Simulation summary

1. hafnium tantalum niobium carbide (HfTaNbC$_3$) in Imm2, (010) facet, thickness t = 4.5 Å: r2SCAN work function 3.11 eV
2. magnesium antimonide (MgSb$_2$) in P2$_1$/m, (010) facet, thickness t = 4.0 Å: PBEsol work function 4.25 eV
3. Ag in R-3m, (0001) surface, 4.7 Å film: PBE+D3 work function 4.41 eV; vs lab value: Ag (phase not stated): work function = 4.64 eV (one particular crystal face)
4. fluorite-type CoSi2 in Fm-3m, (110) surface, 3.8 Å film: LDA work function 5.02 eV; vs lab value: CoSi2 (Fm-3m): work function = 4.4 eV